DFT results

the reaction Al(acac)I* → Al(acac)* + I* on Al-terminated θ-CuAl2(001), acac: acetylacetonate | optB88-vdW//rev-vdW-DF2 (remark: the same calculation in rev-vdW-DF2 missed its lab check; the surface itself rearranges) | activation barrier from the adsorbed reactant: 0.73 eV
O at an interstitial site in amorphous In-Zn oxide (In:Zn = 1:3 at. ratio), at a site where it rests at charge 0 as a peroxide ion, with O bonded to Zn at 2.08 Å, In at 2.27 Å, and O bonded to Zn at 2.02 Å, Zn at 2.02 Å, Zn at 2.05 Å | HISS (remark: a learned potential made the glass; not checked against measurements, and a related check on crystals missed; one site in one model; includes a lasting rearrangement of the glass) | transition level below conduction band (0/-2): 0.98 eV | transition level above valence band (0/-2): 1.83 eV
bare TiN(100), bis(ethylbenzene)molybdenum adsorbed on a full inhibitor layer of butylphosphonic acid (bound by BuPO3H2 → PC4H10O3* + ½ H2; 5.6 per nm²), 1.78 nm² cell | rev-vdW-DF2//r2SCAN+rVV10 (remark: not checked against measurements) | molecular adsorption energy (negative if bound): -0.47 eV
SiMe3Cl adsorbed on hydroxylated monoclinic HfO2(-111), with 2.3 terminal OH and 2.3 bridging OH per nm², coverage 0.76 per nm², reacted: split into SiC3H9 (on O) and Cl (on Hf), 1 Si-Cl bond opened | rev-vdW-DF2//r2SCAN+rVV10 (remark: not checked against measurements; other products may be lower) | reactive adsorption energy from the gas (negative if exothermic): -1.59 eV
clean Ru(0001) surface versus an a-SiO2 surface with 4.1 OH groups per nm², initial uptake of bis(ethylcyclopentadienyl)ruthenium after the inhibitor (dimethylamino)trimethylsilane (100 Pa; a layer with a one-molecule gap in each cell wherever it stays), at 10 Pa precursor | transition-state theory on optB88-vdW//r2SCAN+rVV10 (no better than guessing on published processes) (remark: r2SCAN+rVV10 missed its lab check on sticking probabilities; first steps on ideal surfaces, not a film's selectivity; one patch of a glass that a learned potential made; the slab has a lower form; this approach missed its lab check on selectivity; uptake on Ru(0001) may be too high; uptake on SiO2 may be too high) | log10 of the uptake rate on Ru(0001) over that on SiO2 (150 °C): 24.7 | log10 of the uptake rate on Ru(0001) over that on SiO2 (250 °C): 21.4
tantalum disilicide (P6_222), point defect B_Si | RPBE + defect scattering theory (remark: not checked against measurements) | residual resistivity in the dilute limit (averaged over directions): 4.82 μΩ cm per at.%
the (32-53) twin boundary in WC-type WC | RPBE (remark: not checked against measurements) | work of separation: 4.09 J/m²
Sn-doped rutile TiO2 (1 Sn replacing Ti in 8 formula units), (101) film coherently strained to SnO2, space group P1, axes of the ideal rutile cell, single domain at 0 K and constant strain | r2SCAN+rVV10 with PBEsol's Born charges and ε∞ (remark: this method missed its lab check; for one orientation of the dopants; the cell is polar, so this may be a frozen ferroelectric's response; undoped rutile TiO2 comes out much too soft) | permittivity between fields of ±1 MV/cm (normal to the film): 114 | polarization induced by 1 MV/cm (normal to the film, in the stiffer sense): 9.99 μC/cm² | energy density stored at 1 MV/cm (normal to the film, in the stiffer sense): 4.90 J/cm³
SiO2 (amorphous, dried, strained and exposed Si, free OH: 1.4/nm²), C atom (bonded to 3 H and S) of intact adsorbed MeSH, 0.69 nm⁻² coverage | r2SCAN on r2SCAN+rVV10 geometries (remark: one small patch, and a learned potential made the glass; the surface is metastable, as it has a lower form) | Bader charge of C (ground state): -0.12 e | Bader charge of C (with the core hole, counting its charge): -1.12 e | adsorbate's gain of Bader electrons with the core hole (which overstates the charge transfer): 0.13
diamond cubic Si (Fd-3m), interstitial H next to interstitial O, charge -1, atom: Si with 1 H at 1.63 Å, 1 O at 1.68 Å and 3 Si at 2.33 Å, 1.6 Å from the defect | PBEsol ΔSCF on r2SCAN geometries (remark: such values missed their lab check; one k-point can split like atoms by about 0.3 eV; the frozen core may make Si's shifts 10 to 20% too large; it gave Si-H's shift the wrong sign) | core-level Si 2p binding-energy shift (relative to the perfect crystal): -0.36 eV
amorphous In-Ga-Zn oxide (In:Ga:Zn = 4:2:3), O atom (bonded to 4 In; 3.71 Å from the defect) at an O vacancy holding one H (charge +1; as H on metal; the missing O was bonded to 2 In and 2 Zn; nearest metals Zn at 1.8 Å, Zn at 1.9 Å, In at 2.0 Å, In at 2.6 Å and In at 3.7 Å) | LAK on r2SCAN geometries (remark: such values missed their lab check; a learned potential made the glass) | quadrupole coupling C_Q of ¹⁷O: 2.91 MHz
gas-phase dissociation InMe2(NEt2) → InMe2 + NEt2 | r2SCAN-D4//ωB97X-D3(BJ) (remark: not checked against measurements) | bond dissociation energy at 0 K: 2.38 eV
Al vacancy on Al/Ti-terminated D022 Al3Ti(112), bulk-terminated surface | GGA-PBEsol (remark: not checked against measurements; its lowest form is Ti vacancy plus Ti on Al's site; this ideal face wouldn't be stable in equilibrium) | effective formation energy (against the bulk, stoichiometric crystal at 300 °C): 1.27 eV
MgOs3B4 (Cmcm), geometry optimized at the r²SCAN level, axis convention a < c < b | HSE | ballistic conductance per area (across the (001) plane): 0.565 ×10¹⁵ S/m² | ballistic conductance per area (across the (100) plane): 0.422 ×10¹⁵ S/m² | ballistic conductance per area (across the (010) plane): 0.168 ×10¹⁵ S/m² | ballistic conductance per area (across the (110) plane): 0.410 ×10¹⁵ S/m² | ballistic conductance per area (across the (101) plane): 0.446 ×10¹⁵ S/m² | ballistic conductance per area (across the (011) plane): 0.466 ×10¹⁵ S/m²
wurtzite AlN with 8.33% Zn and 8.33% Si on the cation sublattice, (0001) layer biaxially strained by +2%, one Al40Zn4Si4N48 quasirandom cell, no configurational averaging | HSE06 on r2SCAN+rVV10 geometries (remark: this method missed its lab check) | calculated band gap (counting any defect levels): 4.37 eV
clean In2O3(111) slab with the bixbyite structure, reaction In* + 3 CF3COOH(g) → In vacancy holding 3 H + In(CF3COO)3(g) at a top In atom (originally bonded to 5 O), simulation cell with a 1.78 nm² cross-section parallel to the surface | r2SCAN+rVV10 (remark: this method missed its lab check on which materials etch) | overall reaction energy per atom removed: -0.83 eV
polar orthorhombic (Pca21) Hf0.5Zr0.5O2 with Co on 6.25% of the cation sites and compensating vacancies on 3.12% of the O sites, stress-free, one quasi-random Hf15Zr15Co2O62 cell | r²SCAN (remark: not checked against measurements) | Hill bulk modulus: 206 GPa | Hill shear modulus: 96 GPa
interstitial H at the asymmetric 52.2° grain boundary (3 -4 0)/(2 -11 10) (Σ75) in bcc Mo, site ranked 1 of 210 from the most stable by a learned potential, 0.67 solute atoms per nm² | PBEsol + Landauer transport (remark: the same calculation in r2SCAN missed its lab check on pure metals' clean boundaries) | specific resistance added to the clean boundary's: 0.010 fΩ m² | specific resistance: 0.916 fΩ m² | mean electron reflection probability (incident from the (3 -4 0) grain): 53.0 % | mean electron reflection probability (incident from the (2 -11 10) grain): 52.3 % | Landauer conductance per area: 0.5752 ×10¹⁵ S/m²
gas-phase reaction W(PF3)5 → W(PF3)4 + PF3 | a collision-limit estimate on r2SCAN-D4//PBE0-D3(BJ) (remark: not checked against measurements) | log10 of an upper bound on the high-pressure rate constant in s⁻¹ (200 °C): -3.7 | log10 of an upper bound on the high-pressure rate constant in s⁻¹ (300 °C): 0.1 | log10 of an upper bound on the high-pressure rate constant in s⁻¹ (400 °C): 2.8
Nb2C (P-3m1), r2SCAN structure | r2SCAN + Boltzmann transport with a constant mean free path (remark: not checked against measurements; the lattice has imaginary phonons at 295 K in one or more functionals) | transverse orbital magnetoresistance Δρ/ρ (averaged over three axes, with field times mean free path at 100 T nm): 2.8 % | transverse orbital magnetoresistance Δρ/ρ (averaged over three axes, with field times mean free path at 1000 T nm): 87 % | longitudinal orbital magnetoresistance Δρ/ρ (averaged over three axes, with field times mean free path at 100 T nm): 1.9 % | longitudinal orbital magnetoresistance Δρ/ρ (averaged over three axes, with field times mean free path at 1000 T nm): 43 %
bare amorphous Al2O3 surface, reaction [C4H12NSi]* + Hf(NMe2)4 → NMe2* + [C4H12NSi]Hf(NMe2)3* (Hf(NMe2)4 = tetrakis(dimethylamido)hafnium) at a full inhibitor layer of (dimethylamino)trimethylsilane (bound by SiMe3(NMe2) → SiC4H12N* + CH3*; 0.9 per nm²), cell footprint 1.11 nm² | optB88-vdW//r2SCAN+rVV10 (remark: not checked against measurements; one patch of a glass that a learned potential made) | reaction energy (from the separated reactants to the adsorbed products): -1.15 eV
gaseous MoCl4(OEt), name: tetrachloro(ethoxo)molybdenum | binary-encounter-Bethe (BEB) theory on Hartree-Fock orbitals with an ωB97M-V threshold (remark: not checked against measurements; its ionization threshold is unsure; Hartree-Fock's electronic state may differ from DFT's) | total electron-impact ionization cross section at 70 eV: 22.0 Å² | total electron-impact ionization cross section at 100 eV: 21.5 Å² | total electron-impact ionization cross section at 200 eV: 17.2 Å² | total electron-impact ionization cross section at 500 eV: 10.1 Å² | total electron-impact ionization cross section at 1000 eV: 6.14 Å²
2H-MoTe2 (P63/mmc), S on Te's site, with the pure elements as reservoirs | HSE (remark: not checked against measurements) | formation energy with Fermi level in mid gap: -0.73 eV | most stable charge with Fermi level in mid gap: 0.00 e | formation energy with Fermi level at valence band top (charge 0): -0.73 eV
bare C54-TiSi2(001), reaction MoCl5 → MoCl4* + Cl* at a full inhibitor layer of acetylacetone (enol) (bound by Hacac → C5H7O2* + H*; 2.6 per nm²), 1.57 nm² cell, gas at 10 Pa | transition-state theory on rev-vdW-DF2//r2SCAN+rVV10 (remark: not checked against measurements; an unconfirmed saddle; each molecule is taken to wait as the bound ion; its electronic state is in doubt; other bonds change too; the adsorbed precursor is ionized, so this holds only at about one per cell; the inhibitors move aside, over an unknown barrier; the product can fall back, so it assumes a further step that takes 1 s; the slab has a lower form; with estimated vibrations) | log10 of the net rate per site in s⁻¹, ignoring competing reactions (250 °C): 0.3 | log10 of the net rate per site in s⁻¹, ignoring competing reactions (400 °C): 0.0 | log10 of the net rate per site in s⁻¹, ignoring competing reactions (550 °C): -2.0